Task: estimate the PBEsol result for BaBi3 [Pm-3m].
Answer: E_form -0.5 eV atom⁻¹

Q: What does PET-OMAD-S (machine-learned potential) give for La2AsSe [I41/amd, No. 141]?
A: The E_form is -1.7 eV atom⁻¹.

Q: What does LDA give for BaMg6Al2 [P4/mmm, No. 123]?
A: The density of states N(E) averaged over approximately E_F ± 0.4 eV is 0.425 states/eV per atom, the G_VRH is 25.98 GPa, the modulus of elasticity (Hill average) is 64.35 GPa, the elastic tensor component C11 is 77.76 GPa, the elastic tensor component C12 is 16.15 GPa and the elastic tensor component C13 is 32.24 GPa.

Q: What does PBEsol give for a BaRhAg2In4(11-20) slab [R-3m, No. 166] (6.9 Å thick)?
A: The work function φ is 3.9 eV.